Within HISS, the point defect Ge_i in Si (net spin 1 μB at charge +1 and 0 μB at charge 0, in a metastable form at charge +1) (remark: one charge is never the lowest (negative U); this method missed its lab check) is found to have a transition level ε(0/+1) measured from the VBM of 0.52 eV and a transition level ε(0/+1) measured down from the CBM of 0.90 eV.
Within r²SCAN+rVV10 with HSE06 band edges, interstitial Cu in zinc-blende GaSb [F-43m] (remark: an unsure finite-size correction; a lower state may be missing; the guest may have taken a host atom's site; spin-orbit coupling matters here, and is left out; less sure for a partly filled d or f shell) is found to have a transition level ε(-1/+1) measured from the VBM of 0.62 eV and a transition level ε(-1/+1) measured down from the CBM of 0.25 eV.
Within HISS, the As_Si–V_O complex in quartz (SiO2) [P3221] (net spin 1 μB at charge +2 and 0 μB at charge +1, in a metastable form at charge +2) (remark: this method missed its lab check) is found to have a transition level ε(+1/+2) measured from the VBM of 1.03 eV and a transition level ε(+1/+2) measured down from the CBM of 7.94 eV.
The point defect P_i in rutile MgF2 was studied in G0W0 from r²SCAN + r²SCAN relaxation energies (remark: a lower state may be missing; an unsure finite-size correction; the host's gap may be too narrow; not converged with the cell's size; not checked against measurements), where its transition level ε(+3/+5) measured from the VBM equals 3.89 eV, its transition level ε(+2/+3) measured from the VBM equals 5.56 eV and its transition level ε(+1/+2) measured from the VBM equals 6.29 eV.
Within r2SCAN, interstitial Co in zinc-blende SiGe [F-43m] (an ordered alloy, in its lowest form at each charge) (remark: the spin is unsure; not checked against measurements) is found to have a transition level ε(0/+1) measured from the VBM of 0.70 eV, a pressure derivative of the (+1/0) level position above the valence-band maximum of -2 meV/GPa and a pressure coefficient of the depth of the (+1/0) charge transition level below the conduction band edge of -15 meV/GPa.
Within dielectric-dependent range-separated hybrid r²SCAN, a vacancy of W in free-standing monolayer WSSe (Janus 2H) (remark: such values missed their lab check) is found to have a transition level ε(0/+1) measured from the VBM of 0.37 eV, a transition level ε(0/+1) measured down from the CBM of 2.40 eV, a (+1/0) transition level referenced to vacuum of -5.75 eV, a transition level ε(-1/0) measured from the VBM of 1.50 eV, a transition level ε(-1/0) measured down from the CBM of 1.26 eV and a (0/-1) transition level referenced to vacuum of -4.61 eV.
Within DD-r²SCAN, the point defect Ge_Si in β-Si3N4 (net spin 1 μB at charge -1 and 0 μB at charge -2) (remark: one charge is never the lowest (negative U); it has rearranged away from the named sites) is found to have a transition level ε(-2/-1) measured from the VBM of 4.44 eV and a transition level ε(-2/-1) measured down from the CBM of 2.52 eV.
The point defect Ir_i in alpha-Al2O3 (net spin 0 μB at charge +3 and 1 μB at charge +2, in a metastable form at charge +2) was studied in DD-r²SCAN (remark: the same atoms are lower as another defect), where its transition level ε(+2/+3) measured from the VBM equals 5.56 eV and its transition level ε(+2/+3) measured down from the CBM equals 4.59 eV.
K adatom on free-standing monolayer h-BN was studied in r²SCAN+rVV10 with spin–orbit coupling (remark: such values missed their lab check), where its transition level ε(0/+1) measured from the VBM equals 2.81 eV and its (+1/0) transition level referenced to vacuum equals -3.23 eV.
Within DD-RSH-CAM, the point defect H_i in monoclinic Ga2O3 (remark: a lower state may be missing; the host's gap may be too wide; this method missed its lab check) is found to have a transition level ε(-1/+1) measured from the VBM of 5.54 eV and a transition level ε(-1/+1) measured down from the CBM of 0.21 eV.
Se-site Co in free-standing 2H-MoSe2 single layer was studied in r²SCAN+rVV10 (remark: such values missed their lab check), where its transition level ε(0/+1) measured from the VBM equals 0.31 eV, its transition level ε(0/+1) measured down from the CBM equals 1.26 eV, its (+1/0) transition level referenced to vacuum equals -5.27 eV, its transition level ε(-1/0) measured from the VBM equals 1.43 eV, its transition level ε(-1/0) measured down from the CBM equals 0.14 eV and its (0/-1) transition level referenced to vacuum equals -4.15 eV.
Cr on W's site beside an adatom of H in free-standing monolayer 2H-WSe2 was studied in rev-vdW-DF2 (remark: the same atoms are lower as another defect; its spin or shape changed in this method; such values missed their lab check), where its transition level ε(0/+1) measured from the VBM equals 0.08 eV, its transition level ε(0/+1) measured down from the CBM equals 1.52 eV, its (+1/0) transition level referenced to vacuum equals -5.24 eV, its transition level ε(-1/0) measured from the VBM equals 1.47 eV, its transition level ε(-1/0) measured down from the CBM equals 0.13 eV and its (0/-1) transition level referenced to vacuum equals -3.85 eV.
Within DD-RSH-CAM, the point defect Mo_i in cubic SrTiO3 (remark: a lower state may be missing; less sure for a partly filled d or f shell; this method missed its lab check) is found to have a transition level ε(0/+1) measured from the VBM of 4.19 eV and a transition level ε(0/+1) measured down from the CBM of 0.08 eV.
free-standing 1T-ZrS2 monolayer with Zr at the S site was studied in HSE06 (remark: a charge is only barely stable; such values missed their lab check), where its transition level ε(-2/-1) measured from the VBM equals 2.42 eV, its transition level ε(-2/-1) measured down from the CBM equals -0.36 eV and its (-1/-2) transition level referenced to vacuum equals -4.69 eV.
The point defect Au_W in 2H-WS2 [P63/mmc] was studied in DD-RSH-CAM (remark: spin-orbit coupling matters here, and is left out; less sure for a partly filled d or f shell), where its transition level ε(-1/0) measured from the VBM equals 0.46 eV and its transition level ε(-1/0) measured down from the CBM equals 1.15 eV.
Ir replacing one Pd atom in isolated 1L pentagonal PdSe2 was studied in rev-vdW-DF2 (remark: such values missed their lab check), where its transition level ε(0/+1) measured from the VBM equals -0.30 eV, its transition level ε(0/+1) measured down from the CBM equals 1.70 eV, its (+1/0) transition level referenced to vacuum equals -5.90 eV, its transition level ε(-1/0) measured from the VBM equals 0.82 eV, its transition level ε(-1/0) measured down from the CBM equals 0.57 eV and its (0/-1) transition level referenced to vacuum equals -4.78 eV.
substitutional N on the O site in amorphous Ga-Zn-O (Ga:Zn = 1:1) (at an O site originally bonded to Ga at 1.83 Å, Zn at 1.97 Å, Zn at 2.07 Å, Zn at 2.31 Å) was studied in HSE06 (remark: a learned potential made the glass; not checked against measurements, and a related check on crystals missed; one site in one model), where its transition level ε(-1/+1) measured from the VBM equals 1.54 eV.
Au on Ge's site in diamond-cubic Ge [Fd-3m] (net spin 1 μB at charge 0 and 0 μB at charge -1) was studied in HSE06 (remark: the spin is unsure), where its transition level ε(-1/0) measured from the VBM equals 0.22 eV and its transition level ε(-1/0) measured down from the CBM equals 0.57 eV. Measurements on Ge (Fd-3m) find a defect level above the valence band of 0.15 eV (for Au, first acceptor level) and a defect level below the conduction band of 0.2 eV (for Au, acceptor).
Within r2SCAN, one extra Al atom in porous carbon-doped silicon oxide (SiCOH) with two methyl groups for each three Si (mean over cells' lowest sites) (remark: not checked against measurements; the glass is a bond-switching model) is found to have a transition level ε(+1/+2) measured from the VBM of 0.28 eV and a transition level ε(0/+1) measured from the VBM of 4.49 eV.
Within DD-RSH-CAM, the point defect Ni_Zr in tetragonal ZrO2 (remark: less sure for a partly filled d or f shell; an unsure finite-size correction; this method missed its lab check) is found to have a transition level ε(+5/+6) measured from the VBM of 1.03 eV and a transition level ε(+5/+6) measured down from the CBM of 5.63 eV.
Within r²SCAN+rVV10, Bi_Cl in free-standing monolayer BiOCl (remark: such values missed their lab check) is found to have a transition level ε(-1/0) measured from the VBM of 2.16 eV, a transition level ε(-1/0) measured down from the CBM of 1.03 eV, a (0/-1) transition level referenced to vacuum of -5.55 eV, a transition level ε(-2/-1) measured from the VBM of 2.44 eV, a transition level ε(-2/-1) measured down from the CBM of 0.75 eV and a (-1/-2) transition level referenced to vacuum of -5.27 eV.
Within DD-RSH-CAM, the point defect Ir_Sn in rutile SnO2 [P42/mnm] (remark: spin-orbit coupling matters here, and is left out; less sure for a partly filled d or f shell; a charge may not be stable; the carriers may be the host's own; the host's gap may be too wide) is found to have a transition level ε(+2/+3) measured from the VBM of 0.21 eV and a transition level ε(+2/+3) measured down from the CBM of 3.93 eV.
free-standing 1T-PtSe2 monolayer with Os at the Pt site was studied in r²SCAN+rVV10 with spin–orbit coupling (remark: such values missed their lab check), where its transition level ε(0/+1) measured from the VBM equals -0.14 eV, its transition level ε(0/+1) measured down from the CBM equals 1.53 eV, its (+1/0) transition level referenced to vacuum equals -5.89 eV, its transition level ε(-1/0) measured from the VBM equals 0.93 eV, its transition level ε(-1/0) measured down from the CBM equals 0.46 eV and its (0/-1) transition level referenced to vacuum equals -4.82 eV.
Within HSE06, the point defect P_i in GaAs (gallium arsenide) (remark: a lower state may be missing; spin-orbit coupling matters here, and is left out; a charge may not be stable; this method missed its lab check) is found to have a transition level ε(0/+1) measured from the VBM of 0.94 eV, a transition level ε(0/+1) measured down from the CBM of 0.42 eV, a transition level ε(-1/0) measured from the VBM of 0.99 eV and a transition level ε(-1/0) measured down from the CBM of 0.36 eV.
The point defect S_O in baddeleyite-type HfO2 (on the O site with 3 Hf neighbours at a mean 2.08 Å, net spin 0 μB at charge +8 and 1 μB at charge +7) was studied in DD-r²SCAN (remark: it has rearranged away from the named sites; the same atoms are lower as another defect; one charge is never the lowest (negative U); an unsure charge correction), where its transition level ε(+7/+8) measured from the VBM equals 1.78 eV and its transition level ε(+7/+8) measured down from the CBM equals 4.80 eV.
Within r²SCAN+rVV10 on r²SCAN geometries, an extra barium atom in organosilicate glass (SiCOH) in which every Si bears one methyl group (mean over cells' lowest sites) (remark: not checked against measurements; the glass is a bond-switching model) is found to have a transition level ε(0/+2) measured from the VBM of 3.55 eV.
Within r²SCAN with HSE06 band edges, Cu on Ti's site in anatase TiO2 [I41/amd] (remark: not converged with the cell's size; less sure for a partly filled d or f shell; the host's gap is unsure; this method missed its lab check) is found to have a transition level ε(-3/-2) measured from the VBM of 3.30 eV and a transition level ε(-3/-2) measured down from the CBM of 0.33 eV.
one extra Ga atom in porous carbon-doped silicon oxide (SiCOH) with two methyl groups for each three Si (mean over cells' lowest sites) was studied in r²SCAN+rVV10 on r²SCAN geometries (remark: not checked against measurements; the glass is a bond-switching model), where its transition level ε(0/+1) measured from the VBM equals 4.14 eV.
A vacancy of O in hexagonal La2O3 [P-3m1] (in its lowest form at each charge) was studied in r2SCAN (remark: not checked against measurements), where its transition level ε(0/+1) measured from the VBM equals 3.49 eV, its pressure derivative of the (+1/0) level position above the valence-band maximum equals 14 meV/GPa and its pressure coefficient of the depth of the (+1/0) charge transition level below the conduction band edge equals -12 meV/GPa.
Within HISS, Au on Ga's site in InGaZnO4 [P2/m] (with its cations ordered, net spin 1 μB at charge +1 and 0 μB at charge 0) (remark: this method missed its lab check) is found to have a transition level ε(0/+1) measured from the VBM of 1.09 eV and a transition level ε(0/+1) measured down from the CBM of 2.95 eV.
The point defect La_B in cubic BAs was studied in G0W0 from r²SCAN + r²SCAN relaxation energies (remark: not converged with the cell's size; less sure for a partly filled d or f shell; not checked against measurements), where its transition level ε(0/+1) measured from the VBM equals 0.47 eV.
O interstitial in amorphous In-Ga-O (In:Ga = 1:2) (at a site where it rests at charge 0 as a peroxide ion, with O bonded to Ga at 1.95 Å, In at 2.31 Å, In at 2.54 Å, and O bonded to In at 2.19 Å, In at 2.22 Å, In at 2.49 Å) was studied in HSE06 (remark: a learned potential made the glass; not checked against measurements, and a related check on crystals missed; one site in one model), where its transition level ε(-2/0) measured from the VBM equals 1.48 eV.